Simulation summary

formula & space group & theory & result \\
\hline
Na2Mn2SiSe6 & C2/m & HSE06 & calculated E$_{g}$ (one spin channel) 1.85 eV \\
monoclinic Ac$_{4}$Rh$_{3}$ & C2/m & r2SCAN & ΔH$_{f}$ -0.68 eV per atom \\
orthorhombic Mg$_{2}$S$_{2}$SeZn & Cmc2$_{1}$ & r2SCAN & absolute value of eQV_zz/h at the zinc nucleus 2.59 MHz; Zn NQR frequency ν$_{NQR}$ (highest line) 0.691 MHz; electric field gradient V$_{zz}$ at Se -7.67 ×10²¹ V/m²; asymmetry parameter of the electric field gradient at Se 0.90; electric field gradient V$_{zz}$ at S 3.34 ×10²¹ V/m²; asymmetry parameter of the electric field gradient at S 0.08 \\
monoclinic AlNbO4 & C2/m & r2SCAN & m$_{e}$* along b 1.1 m_0; effective mass m$_{n}$* for electrons 10° away from the a axis 1.6 m_0; m$_{e}$* (10° from c*) 18 m_0 \\
orthorhombic In$_{2}$Y & Cmmm & r2SCAN & mean atomic volume 25.4 Å³ per atom \\
monoclinic Au$_{2}$CLa$_{6}$O & P2$_{1}$/c & r2SCAN & mean atomic volume 26.2 Å³ per atom \\
orthorhombic LaS$_{3}$Sc & Pnma & r2SCAN & shear modulus of elasticity 38.2 GPa; Young's modulus E 98.7 GPa; Poisson ratio (ν) 0.29; density ρ 4.07 g/cm3; bulk modulus 78.2 GPa; A$_{U}$ 0.28 \\
tetragonal Hf$_{2}$NbZn$_{3}$ & P4/mmm & r2SCAN & ⟨V$_{Bader}$⟩(Hf) 16.2 Å^3; ⟨V$_{Bader}$⟩(Nb) 17.3 Å^3; ⟨V$_{Bader}$⟩(Zn) 17.7 Å^3 \\
monoclinic CsTe$_{3}$TiTl & C2/c & r²SCAN+rVV10 & mean atomic volume 37.8 Å³ per atom \\
triclinic O$_{12}$Se$_{3}$WY$_{2}$ & P$\bar{1}$ & r²SCAN shifted to the HSE06 gap & principal refractive index at 589 nm (36° from a) 1.98; RI at 589 nm (close to the ab-plane normal) 2.05; refractive index at 589 nm in a direction 38° from the b axis 2.13 \\
CsRbCaH4 & I4mm & r2SCAN & basal-plane hole effective mass 1.1 m_0; effective mass of holes in the c direction 7.7 m_0 \\
orthorhombic iron diboride & Pnma & r2SCAN & band gap pressure coefficient -0.1 meV/GPa; calculated hydrostatic deformation potential of the gap (dE_g/dlnV) 0.02 eV; calculated a$_{V}$ (lowest direct gap) -0.59 eV; bulk modulus 325 GPa \\
Yb2Zn(SO4)2(TeO3)2 & P-1 & r2SCAN & size of the spin moment per ytterbium atom with spin-orbit interaction included 0.86 μB; total spin magnetization with SOC 1.83 μB per formula unit \\
tetragonal AgHf$_{4}$In$_{5}$ & P4/mmm & r2SCAN & average net Bader charge per Hf atom 0.79 e; average net Bader charge per Ag atom -0.28 e; average net Bader charge per In atom -0.58 e \\
KSbO(OH)4 & P-1 & HSE06 & calculated E$_{g}$ 5.28 eV \\
monoclinic CuGe$_{2}$O$_{8}$Y$_{2}$ & Cm & r²SCAN+U & ΔH$_{f}$ -2.62 eV per atom \\
monoclinic ordered Rb$_{1.5}$K$_{0.5}$NpSe$_{3}$ & C2/m & r²SCAN+rVV10 & 4p-projected electron count per Rb site in the occupied bands 6.0; rubidium 4p band centre (filled states only, valence band top at zero) -10.67 eV; 3p-projected electron count per K site in the occupied bands 6.0; potassium 3p band centre (filled states only, valence band top at zero) -12.75 eV; 6d-projected electron count per Np site in the occupied bands 2.3; 5f-projected electron count per Np site in the occupied bands 3.9 \\
rhombohedral Am$_{6}$MoO$_{12}$ & R$\bar{3}$ & r2SCAN & size of the spin moment per americium atom with spin-orbit interaction included 5.06 μB; size of the spin moment per molybdenum atom with spin-orbit interaction included 0.41 μB; total spin magnetization with SOC 35.00 μB per formula unit \\
monoclinic Br$_{2}$N$_{2}$Sr & C2/m & HSE06 & calculated minimum vertical gap between the valence and conduction bands 6.41 eV; calculated band gap in the presence of spin-orbit coupling 6.26 eV \\
cubic Cr$_{4}$O$_{12}$PaZn$_{3}$ & Im$\bar{3}$ & r²SCAN+U & Im ε$_{inter}$ at ħω = 0.5 eV 2.3; Im ε$_{inter}$ at ħω = 0.75 eV 1.1; Im ε$_{inter}$ at ħω = 1 eV 0.10; Im ε$_{inter}$ at ħω = 1.25 eV 0.22; Im ε$_{inter}$ at ħω = 1.5 eV 0.52; Im ε$_{inter}$ at ħω = 2 eV 2.5 \\
rhombohedral I$_{6}$K$_{2}$PuRb & R3 & r²SCAN+rVV10 & local magnetic moment on Pu 4.93 μB \\
La4SnBi2Se & P2/m & r²SCAN+rVV10 & resistivity–mean free path product along the worst axis 129 ×10⁻¹⁶ Ω m² \\
orthorhombic In$_{2}$RhY & Cmcm & r2SCAN & 5p-projected electron count per In site in the occupied bands 2.2; centre of gravity of the occupied In 5p states with respect to the Fermi energy -2.92 eV \\
Y2Zn7In & P-4m2 & r2SCAN & average net Bader charge per Y atom 1.69 e; average net Bader charge per Zn atom -0.45 e; average net Bader charge per In atom -0.23 e \\
KSrInAs2 & C2/m & r²SCAN+rVV10 shifted to the HSE06 gap & calculated offset of the absorption onset above the band gap 0.10 eV; direct absorption onset at α = 10 μm⁻¹ 2.26 eV; direct optical absorption coefficient α at λ = 589 nm 8.3 per μm; theoretical maximum power conversion efficiency of a 0.5 μm thick solar cell from direct absorption 23.3 % \\
orthorhombic Cd$_{3}$MgRbSb$_{3}$ & Pmm2 & r²SCAN+rVV10 & electric field gradient V$_{zz}$ at Rb -0.38 ×10²¹ V/m²; asymmetry parameter of the electric field gradient at Rb 0.43; absolute value of eQV_zz/h at the rubidium nucleus 1.24 MHz; Rb NQR frequency ν$_{NQR}$ (highest line) 0.637 MHz; electric field gradient V$_{zz}$ at Mg -1.08 ×10²¹ V/m²; asymmetry parameter of the electric field gradient at Mg 0.68 \\
rhombohedral CsLi$_{2}$P & R$\bar{3}$m & r²SCAN+rVV10 shifted to the HSE06 gap & refractive index extrapolated to infinite wavelength 2.32; ε$_{∞}$ 5.40; refractive index at 589 nm 2.69; double refraction at long wavelengths 0.144; birefringence at a wavelength of 589 nm 0.338; direct absorption onset at α = 1 μm⁻¹ 1.88 eV \\
tetragonal Ca$_{2}$GaRh$_{5}$Si$_{2}$ & P4/mbm & r2SCAN & resistivity–mean free path product along the worst axis 42.4 ×10⁻¹⁶ Ω m² \\
tetragonal MoPt$_{2}$Rh & I$\bar{4}$m2 & r2SCAN & calculated E$_{g}$ 0.00 eV \\
tetragonal Fe$_{7}$Ge & I4/mmm & r2SCAN & ⟨V$_{Bader}$⟩(Fe) 11.8 Å^3; ⟨V$_{Bader}$⟩(Ge) 14.6 Å^3 \\
orthorhombic LiNNi & Pmc2$_{1}$ & r²SCAN shifted to the HSE06 gap & index of refraction along a at a wavelength of 589 nm 6.48; refractive index at 589 nm for light polarized along b 2.95; refractive index n$_{c}$ at 589 nm 2.93 \\
tetragonal Hf$_{3}$PdPt$_{12}$ & P4/mmm & r2SCAN & NN Hf–Pt separation 2.76 Å; NN Pd–Pt separation 2.82 Å; first-neighbor distance r(Pt–Pt) 2.82 Å \\